{"formula": "rhombohedral AlN₄Sc₂Y", "sg": "R3m", "xc": "r²SCAN", "ε(0)": 42}
{"formula": "chalcopyrite AgAlTe₂", "case": "biaxial ε_∥ = +2.25%, (001) plane", "xc": "PBE", "remark": "doubtful", "ε(0)": 11}
{"formula": "rhombohedral Al₄AsGaP₄", "sg": "R3m", "case": "2 GPa", "xc": "PBEsol", "ε(0)": 11}
{"formula": "tetragonal HfO₂", "case": "-1.5% [001] uniaxial strain", "observed": "unstrained HfO2 (phase not stated): static permittivity 25 (298 K)", "xc": "PBEsol", "remark": "doubtful", "ε(0)": 51}
{"formula": "tetragonal Cl₃HRb₄", "sg": "P4/mmm", "case": "biaxial ε_∥ = -1.5%, (100) plane", "xc": "PBEsol", "ε(0)": 9}
{"formula": "hexagonal GaI₃O₉", "sg": "P6₃", "case": "in the AlI₃O₉ lattice", "xc": "PBEsol", "ε(0)": 11}
{"formula": "SrSnO3", "sg": "Imma", "case": "-3% biaxial strain in the (001) plane", "observed": "unstrained SrSnO3 (perovskite, Pnma): static permittivity 18 (ceramic, 293 K, at 1 MHz)", "xc": "PBEsol", "ε(0)": 16}
{"formula": "WZ AlAs", "case": "[0001], [11-20] shear strain component = +3%", "observed": "unstrained AlAs (F-43m): static permittivity 10.06 (300 K)", "xc": "PBEsol", "ε(0)": 12}
{"formula": "rhombohedral N₈Si₅Zr", "sg": "R-3m", "xc": "PBEsol", "ε(0)": 27}
{"formula": "tetragonal Al₃As₂P", "sg": "I-4m2", "case": "+2.4% [001] uniaxial strain", "xc": "PBE", "ε(0)": 11}
{"formula": "rhombohedral AlLaO₃", "case": "in the YAlO₃ lattice", "observed": "unstrained AlLaO3 (rhombohedral, R-3c): static permittivity 23.7 (polycrystal, orientational average, capacitance)", "xc": "PBEsol", "ε(0)": 21}
{"formula": "rock-salt SrTe", "sg": "Fm-3m", "case": "+2.4% uniaxial strain along [001]", "xc": "PBE", "ε(0)": 13}
{"formula": "rhombohedral Al₃NO₃", "sg": "R-3m", "xc": "PBEsol", "ε(0)": 10}
{"formula": "cubic Ba₂O₆SnTi", "sg": "Fm-3m", "xc": "PBE", "ε(0)": 36}
{"formula": "O3-NaO₂Sc", "case": "(0001)-plane biaxial strain: +3%, cell clamped out of plane", "xc": "PBEsol", "ε(0)": 21}
{"formula": "GeSnO4", "sg": "Cmmm", "xc": "PBEsol", "remark": "doubtful", "ε(0)": 14}